Simulation summary

We ran RPBE//rev-vdW-DF2 on the reaction cyclo[C(CH<sub>3</sub>)CH<sub>2</sub>CH<sub>2</sub>CHCH]* → MeCpH* + H* on Rh(100) (MeCpH: 1-methylcyclopentadiene) (remark: not checked against measurements) and found that its ΔE<sub>r</sub> (each adsorbed species calculated separately) is -0.30 eV.

We ran optB88-vdW//rev-vdW-DF2 on the reaction Ir(MeCp)(chd)* → Ir(cyclo[C(CH2)CHCHCHCH])(chd)* + H* on Ir(100) (chd: 1,3-cyclohexadiene) (remark: this method puts whole depositions too far uphill; an adsorbate's ring lies on the surface, and has nearly left its metal) and found that its ΔE<sub>r</sub> (each adsorbed species calculated separately) is -1.29 eV.